DFT results

| formula | symmetry | system | functional | result |
|---|---|---|---|---|
| B2 AlPd | Pm-3m | point defect Pt_Al, 3.7% Pt | GGA-PBEsol | DOS near EF (about ±0.4 eV) 0.330 states/eV per atom |
| IrRh2Ni5 | I4/mmm | neutral Rh-on-Ir antisite, 32-atom cell | r²SCAN | DOS near EF (about ±0.4 eV) 1.170 states/eV per atom; spin polarisation of the electronic states near the Fermi level -45.34 %; cell spin magnetic moment 26.09 Bohr magnetons; maximum site-projected spin moment 0.991 Bohr magnetons |